Calculated properties

OH* → H* + O* on Ir(111) | harmonic transition-state theory on rev-vdW-DF2 (remark: this method missed its lab check on barriers) | base-10 logarithm of the forward reaction rate constant in s⁻¹ at 200 °C 4.7 | base-10 logarithm of the forward reaction rate constant in s⁻¹ at 300 °C 6.2 | base-10 logarithm of the forward reaction rate constant in s⁻¹ at 400 °C 7.2 | log10(k_rev/s⁻¹) at 300 °C, per site at unit coverages 3.1
CHC(C)O* dissociation to CC(C)O* + H* at the (111) surface of molybdenum | harmonic transition-state theory on rev-vdW-DF2 (remark: this method missed its lab check on barriers) | base-10 logarithm of the forward reaction rate constant in s⁻¹ at 200 °C 1.1 | base-10 logarithm of the forward reaction rate constant in s⁻¹ at 300 °C 3.2 | base-10 logarithm of the forward reaction rate constant in s⁻¹ at 400 °C 4.6 | log10(k_rev/s⁻¹) at 300 °C, per site at unit coverages 5.4
the reaction CH2NH* → CH2N* + H* on W(110) | harmonic transition-state theory on rev-vdW-DF2 (remark: this method missed its lab check on barriers) | base-10 logarithm of the forward reaction rate constant in s⁻¹ at 200 °C 3.6 | base-10 logarithm of the forward reaction rate constant in s⁻¹ at 300 °C 5.3 | base-10 logarithm of the forward reaction rate constant in s⁻¹ at 400 °C 6.6 | log10(k_rev/s⁻¹) at 300 °C, per site at unit coverages -0.8 | base-10 logarithm of the reactive sticking coefficient at 300 °C 0.0
the reaction CH3NH2* → CH2NH2* + H* on Ru(10-15) | harmonic transition-state theory on rev-vdW-DF2 (remark: this method missed its lab check on barriers) | base-10 logarithm of the forward reaction rate constant in s⁻¹ at 200 °C 8.4 | base-10 logarithm of the forward reaction rate constant in s⁻¹ at 300 °C 9.0 | base-10 logarithm of the forward reaction rate constant in s⁻¹ at 400 °C 9.4 | log10(k_rev/s⁻¹) at 300 °C, per site at unit coverages 4.7 | base-10 logarithm of the reactive sticking coefficient at 300 °C 0.0